First-principles data

r²SCAN with semicore states gives an O atom (bonded to 1 In and 2 Ga at 1.86 to 2.10 Å) in a-In–Ga–Zn–O with cation ratio In:Ga:Zn = 2:3:1 (no defects, quench #3) (remark: such values missed their lab check; a learned potential made the glass) a quadrupole coupling C_Q of ¹⁷O of 4.06 MHz.

LAK with a full core hole on r²SCAN geometries gives the O atom (of those within 4 Å) whose 1s level changes most at an O vacancy (charge 0) in a-In–Ga–Zn–O with cation ratio In:Ga:Zn = 2:1:2 (remark: such values missed their lab check; a learned potential made the glass; some sites may ionize in a larger cell; some sites include a lasting rearrangement of the glass) a shift of the onset of the O K-edge absorption (relative to the same atom without the defect, highest of 27 sites) of 0.36 eV, a scatter (1σ) of the shift of the onset of the O K-edge absorption (over 27 sites) of 0.36 eV, a shift of the onset of the O K-edge absorption (relative to the same atom without the defect, mean over the 5 sites where it's bonded to 2 In, 1 Ga and 1 Zn) of -0.32 eV and a shift of the onset of the O K-edge absorption (relative to the same atom without the defect, mean over the 3 sites where it's bonded to 1 In and 2 Ga) of -0.23 eV.

HSE06-D3(BJ)//r²SCAN+rVV10 gives the reaction SiCl3CH3(g) → SiCl2CH3* + Cl* (dissociative adsorption; SiCl2CH3 goes to the C atom and Cl to the Si atom) at two bonded surface atoms (bare Si and bare C) on 4H-SiC(11-20) with all other surface sites terminated by H (1.07 nm² surface cell) (remark: not checked against measurements) an adsorption energy before reaction (negative if bound) of -0.83 eV and a reaction energy (from the separated reactants to the product) of -1.81 eV.

r2SCAN predicts that Au at an interstitial site in TaN in P-6m2, no. 187 (remark: not checked against measurements; it pushes an atom of N off its site) has a solution energy (against bulk Au) of 14.07 eV.